{"formula": "ErCoGe", "sg": "P6₃mc", "xc": "DFT (r2SCAN)", "B0 [GPa]": 95}
{"formula": "ScMg3Pd4BiTe3", "sg": "P-43m", "xc": "r²SCAN+rVV10", "B0 [GPa]": 88}